DFT results

| compound | space group | functional | result |
|---|---|---|---|
| Fe3Co2Ni7 | P-4m2 | DFT-PBE | density of states within about 0.4 eV of the Fermi level 0.768 states/eV per atom; spin polarisation near the Fermi level -50.15 %; largest spin moment on one atom 2.794 μB |
| NaLiZr4O8 | F-43m | LAK | density of states within about 0.4 eV of the Fermi level 0.262 states/eV per atom |